Simulation summary

At the GGA-PBEsol level, tetragonal ordered Mg₀.₂₅Zn₀.₅Hg₀.₂₅Te (space group I-42m, no. 121) shows a formation energy referenced to the I-42m phases of MgZn₃Te₄ and MgHg₃Te₄ of 5.115 meV per atom.